Calculated properties

We ran r2SCAN shifted to the HSE06 gap on TbErW₂N₆ (space group C2/c) (remark: 4f levels left out) and found that its direct-transition absorption onset at α = 1 × 10⁴ cm⁻¹ is 3.58 eV, its theoretical absorption edge offset above Eg is 0.21 eV, its direct-transition absorption onset at α = 10 × 10⁴ cm⁻¹ is 3.72 eV, its absorption coefficient at 589 nm from direct transitions is 0.00 per μm and its ideal solar cell efficiency for a 0.5 μm thick absorber with direct absorption only is 0.9 %.
We ran r2SCAN+rVV10 shifted to the HSE06 gap on C₆H₆CaCl₂N₂O (space group Pc) and found that its direct-transition absorption onset at α = 1 × 10⁴ cm⁻¹ is 5.10 eV, its theoretical absorption edge offset above Eg is 0.31 eV, its direct-transition absorption onset at α = 10 × 10⁴ cm⁻¹ is 5.23 eV, its absorption coefficient at 589 nm from direct transitions is 0.00 per μm and its ideal solar cell efficiency for a 0.5 μm thick absorber with direct absorption only is 0.0 %.
When Na₅CoO₄ (space group Pbca) is calculated with r2SCAN+U shifted to the HSE06 gap, the direct-transition absorption onset at α = 1 × 10⁴ cm⁻¹ is 3.20 eV, the theoretical absorption edge offset above Eg is 0.11 eV, the direct-transition absorption onset at α = 10 × 10⁴ cm⁻¹ is 3.72 eV, the absorption coefficient at 589 nm from direct transitions is 0.00 per μm and the ideal solar cell efficiency for a 0.5 μm thick absorber with direct absorption only is 1.7 %.
When C₈H₇BrO₂Ru (space group P1̄) is calculated with r2SCAN+rVV10 shifted to the HSE06 gap, the direct-transition absorption onset at α = 1 × 10⁴ cm⁻¹ is 3.88 eV, the theoretical absorption edge offset above Eg is 0.15 eV, the direct-transition absorption onset at α = 10 × 10⁴ cm⁻¹ is 4.67 eV, the absorption coefficient at 589 nm from direct transitions is 0.00 per μm and the ideal solar cell efficiency for a 0.5 μm thick absorber with direct absorption only is 0.2 %.